Q: What does r²SCAN give for L12 Zr3Al?
A: The computed VBM–CBM gap is 0.00 eV.
Experimentally, it has a band gap of 0 eV (a metal, no gap).

Task: estimate the evGW0 result for NaH2PO4 (Fdd2).
Answer: computed VBM–CBM gap 9.97 eV

Q: What does HSE06 give for Ba3BeSe4 (I-43m)?
A: The computed VBM–CBM gap is 2.81 eV.

Task: estimate the PBE result for K2PtO3 (C2/m).
Answer: computed VBM–CBM gap 0.85 eV